Calculated properties

## N(CH3)3(ads) → CH3N(CH2)CH3(ads) + H(ads) on Al-terminated Al3Ti(110)
rev-vdW-DF2 results
r(C···H) of the scissile bond in the transition structure: 1.52 Å
magnitude of the imaginary frequency at the transition state in the rigid-slab approximation: 1362 cm-1
q_ads(TS), net Bader charge: -0.83 e
ZPE correction to Ea,fwd: -0.19 eV

## HfO2 (polar orthorhombic, No. 29) doped with Ga and Ta on 12.5% and 12.5% of the cation sites respectively, stress-free, one quasi-random Hf24Ga4Ta4O64 cell, single domain, axis 1 the long one and 3 along the polarization as counted from fluorite
r²SCAN results
remark: not checked against measurements; the polar phase is strongly distorted; uncertain, as one strain is very soft; functionals disagree widely
piezoelectric tensor component d33: -17.0 pm/V

## gas-phase reaction SbF2 → SbF + F
ωB97M-V//PBE0-D3(BJ) results
enthalpy of bond dissociation at 298 K: 441.2 kJ mol⁻¹
Gibbs energy change on reaction at 298 K and 1 bar: 408 kJ mol⁻¹
Gibbs energy change on reaction at 500 K and 1 bar: 385 kJ mol⁻¹
Gibbs energy change on reaction at 700 K and 1 bar: 361 kJ mol⁻¹

## hydroxylated monoclinic ZrO2 (-111) surface with a bridging OH density of 4.5 nm⁻², reaction Ru(tmm)(CO)3 → Ru(tmm)(CO)2* + CO (Ru(tmm)(CO)3 = tricarbonyl(trimethylenemethane)ruthenium) at a full inhibitor layer of acetylacetone (enol) (bound by Hacac + OH* → C5H7O2* + H2O; 3.0 per nm²), less one molecule per cell,, 1.33 nm² cell
HSE06-D3(BJ)//r²SCAN+rVV10 results
remark: not checked against measurements; a spectator ligand has slipped on or left its metal; the reference layer relaxed to a lower form
transition-state energy referenced to the reactants at infinite separation: 1.37 eV
Ea from the adsorbed state: 2.04 eV
ΔETS = ETS(with inhibitor) − ETS(without inhibitor), best site on each surface: 0.66 eV
reaction energy from the separated reactants to the adsorbed products: 0.96 eV
overall reaction energy, separated reactants to separated products: 1.08 eV